Sc3Zn3N (Fd-3m)
functional: DFT-r2SCAN
bulk modulus B0: 112 GPa

Ti2FeSi2 (C2/m)
functional: DFT-r2SCAN
bulk modulus B0: 149 GPa

spinel Cr2MnS4 (Fd-3m, No. 227)
functional: DFT-r2SCAN
bulk modulus B0: 88 GPa

WPt3 (Pmmn)
functional: DFT-r2SCAN
bulk modulus B0: 307 GPa